Simulation summary

1. monoclinic Y6As5S in C2/m, no. 12: r²SCAN lattice constant a 7.076 Å, length of lattice vector b 12.26 Å, unit cell dimension c 7.077 Å, mass density 5.395 g/cm3, mean distance to the closest neighbouring atom 2.885 Å, lattice parameter β (conventional cell) 109.5 deg
2. rhombohedral Sc4CdCu2Zn in R-3m, no. 166, (0001) biaxial strain, ε = +0.75%: r²SCAN lattice constant a 4.754 Å, unit cell dimension c 23.05 Å, mass density 5.354 g/cm3, mean distance to the closest neighbouring atom 2.823 Å, shortest Cd–neighbor distance in the first coordination shell 2.940 Å, maximum first-shell bond length around cadmium 3.329 Å
3. tetragonal VCrPt6 in P4/mmm, no. 123: GGA-PBEsol lattice constant a 3.864 Å, unit cell dimension c 7.734 Å, mass density 18.31 g/cm3, mean distance to the closest neighbouring atom 2.719 Å
4. monoclinic PdSe5 in C2/m, no. 12: GGA-PBEsol lattice constant a 7.232 Å, length of lattice vector b 3.705 Å, unit cell dimension c 9.594 Å, mass density 6.494 g/cm3, mean distance to the closest neighbouring atom 2.514 Å, lattice parameter β (conventional cell) 94.16 deg